r²SCAN gives Tb4N3 in I4/mmm (remark: 4f moments left out) a net magnetic moment of 0.0 μB/atom.
r²SCAN gives the (010) ScNi8P2 surface in C2/m (no spin) a work function of 4.6 eV.